DFT results

We ran r²SCAN on a neutral Ba interstitial in BaPd2Ga (Pmmn) (32-atom cell) and found that its D(E) averaged from about 0.4 eV below to about 0.4 eV above E$_{F}$ is 0.366 states/eV per atom.
When Ca2RhNi3Sb4 (C222) is calculated with rev-vdW-DF2, the D(E) averaged from about 0.4 eV below to about 0.4 eV above E$_{F}$ is 0.609 states/eV per atom.
We ran rMS-RPBEl on In substituting for Pd (site 1 of 4) in VPd9Al2 (P4/mmm) (1 in 36) and found that its D(E) averaged from about 0.4 eV below to about 0.4 eV above E$_{F}$ is 0.633 states/eV per atom, its spin polarization ratio near the Fermi energy is 19.72 %, its net spin magnetic moment per cell is 4.556 μ_B and its largest local magnetic moment (spin contribution) is 1.471 μ_B.
When Ga at the Al position (Ga$_\text{Al}$) in cubic AlNb$_{6}$W (Pm$\bar{3}$) (1 in 4) is calculated with HSE, the D(E) averaged from about 0.4 eV below to about 0.4 eV above E$_{F}$ is 0.620 states/eV per atom.
We ran HSE on Mn at the Cu position (Mn$_\text{Cu}$) in trigonal Ag$_{5}$Cu (P$\bar{3}$m1) (1 in 4) and found that its D(E) averaged from about 0.4 eV below to about 0.4 eV above E$_{F}$ is 0.241 states/eV per atom, its spin polarization ratio near the Fermi energy is -6.86 %, its net spin magnetic moment per cell is 4.574 μ_B and its largest local magnetic moment (spin contribution) is 4.639 μ_B.
When monoclinic Al$_{4}$Co$_{2}$Pt (C2/m) is calculated with GAM, the D(E) averaged from about 0.4 eV below to about 0.4 eV above E$_{F}$ is 0.458 states/eV per atom.
When Al substituting for Ti (15-fold site) in Ti2Nb4Co7 (R3m) (1 in 8) is calculated with GGA-PBEsol, the D(E) averaged from about 0.4 eV below to about 0.4 eV above E$_{F}$ is 1.237 states/eV per atom, the spin polarization ratio near the Fermi energy is -4.06 %, the net spin magnetic moment per cell is 4.816 μ_B and the largest local magnetic moment (spin contribution) is 0.746 μ_B.
We ran r2SCAN-L on a neutral Ag-on-Sn antisite in Ag2SnSb (P21/m) (32-atom cell) and found that its D(E) averaged from about 0.4 eV below to about 0.4 eV above E$_{F}$ is 0.367 states/eV per atom.